First-principles data

Q: What does r2SCAN give for interstitial O at the asymmetric 35.4° grain boundary (1 -4 1)/(-11 -4 5) (Σ27) in fcc Ir (site ranked 2 of 123 from the most stable by a learned potential, 1.06 solute atoms per nm²) (remark: the solute changed the boundary's structure)?
A: The closest O-Ir approach is 2.05 Å, the Bader charge on the oxygen solute is -0.89 e and the Voronoi atomic volume at the oxygen solute is 14.0 Å^3.